Simulation summary

With r²SCAN, we obtain for a (30-31) slab of Cu3Ga (P6_3/mmc, no. 194) a surface energy γ of 1.39 J/m2.